First-principles data

At the LC-ωPBE-D3(BJ)/SMD//B3LYP-D4 with no outer waters level, the aqueous-phase ligand exchange between [GeF₃(OH)(H₂O)₂] and HF yielding [GeF₄(H₂O)₂] + H₂O (remark: not checked against measurements, and ωB97M-V/SMD's mean absolute error on binding constants is 8.1 log units) shows a log K at 25 °C of 6.5.